Computed values

tetragonal Al2SnSe (space group I-42d); PBEsol; average volume per atom: 26.7 Å3/atom
cubic HfIrCu4 (space group F-43m); r2SCAN; electronic density of states near the Fermi level (within about 0.2 eV): 0.729 states/eV per atom; Drude plasma energy ħω_p averaged over directions: 3.552 eV; ρ_0λ averaged over transport directions: 11.31 10⁻¹⁶ Ω m²
tetragonal Mg4Cu3Ga (space group P4/mmm), constrained to the Mg4Au3Ga lattice; MS-B86bl (remark: doubtful); electronic density of states near the Fermi level (within about 0.2 eV): 0.342 states/eV per atom
ZrSc2Pt3Pd3In3 (space group Imm2), -2% biaxial strain in the (100) plane; HSE06; average volume per atom: 17.3 Å3/atom
NaMg2AlS4 (space group I-42m); MACE-MPA-0 (machine-learned potential) (remark: without LO-TO splitting); top zone-centre optical mode: 420 cm-1
tetragonal Fe4HfSi3 (space group P4/mmm); HISS (remark: doubtful); calculated lowest direct band-gap energy E_dir: 1.226 eV
V5Fe (space group P4/mmm); HSE12s; min. optical phonon freq. at Γ (imag. as negative): 79.33 cm-1
trigonal Ag2CrO2 (space group P-3m1); PBEsol+U; magnetization M: 0.55 μ_B/atom
K4Cu4SeS3 (space group Imm2), +2.4% biaxial strain in the (010) plane, other dimensions held; r2SCAN; min. optical phonon freq. at Γ (imag. as negative): 56.83 cm-1
ZrRhPtAu (space group Pmmm); HSE06; formation energy from the elements: -0.93 eV per atom
trigonal germanium nitride (space group P31c), uniaxial strain ε = -2.4% along [11-20]; r2SCAN+D3(BJ); strain energy: 5.733 meV per atom; uniaxial stress (+ tensile, − compressive): -6.146 GPa
tetragonal FeNiAl2 (space group P4/mmm); MACE-MPA-0 (machine-learned potential) (remark: without LO-TO splitting); top zone-centre optical mode: 339 cm-1
kawazulite (Bi2Te2Se); LDA; min. optical phonon freq. at Γ (imag. as negative): 42.52 cm-1
tetragonal In2AlPSb2 (space group I-4m2); LDA (remark: doubtful: the gap is so narrow that the bands may be inverted); orientationally averaged effective hole mass (harmonic average): 0.067 mₑ
B2 RhHf; HSE06 (remark: without LO-TO splitting); top zone-centre optical mode: 136 cm-1
tetragonal WCu (space group P4/mmm); PBEsol; ρ(300 K): 12.4 μΩ-cm
monoclinic ordered Hf0.5Ti2.5MoGa2 (space group C2/m), (001) in-plane biaxial strain of +0.8%; r2SCAN; average volume per atom: 16.2 Å3/atom
trigonal SrMgRh2Ge2 (space group P-3m1); PET-OMat-S (machine-learned potential) (remark: without LO-TO splitting); top zone-centre optical mode: 311 cm-1
monoclinic SrHfV2O8 (space group C2/m), uniaxial strain ε = +0.75% along [001]; r2SCAN0; calculated lowest direct band-gap energy E_dir: 5.737 eV
orthorhombic CaAuCu (space group Imm2); HSE03; calculated bandgap energy: 0.00 eV
tetragonal Cs2AsOF5 (space group I4mm); r2SCAN+D3(BJ)-ATM (remark: without LO-TO splitting); top zone-centre optical mode: 872 cm-1
monoclinic Sc2CrN3 (space group C2/m); PBEsol+SOC; largest single-site spin moment (m_max): 2.468 μ_B; largest orbital moment magnitude on any atom: 0.028 μ_B
trigonal ordered TaReS3.5Se0.5 (space group P3m1); rVV10; electronic density of states near the Fermi level (within about 0.4 eV): 0.730 states/eV per atom; DOS spin polarization near E_F: 6.68 %; Hill shear modulus: 19.22 GPa; VRH-averaged elastic modulus E: 50.77 GPa; c11: 111.3 GPa; c12: 62.08 GPa
MnCoNiIn (space group F-43m); PET-OMat-S (machine-learned potential) (remark: without LO-TO splitting); top zone-centre optical mode: 232 cm-1